Simulation summary

YBi3Te6 (P2_1/m) by r2SCAN+rVV10 => electron density-of-states effective mass 2.2 m_e, Nc at 300 K 8.2e+19 cm^-3, spacing of the two lowest CBs 0.01 eV, effective mass of holes 0.77 m_e, DOS effective mass m*_DOS (holes) 0.92 m_e, 300 K effective density of valence-band states NV 2.2e+19 cm^-3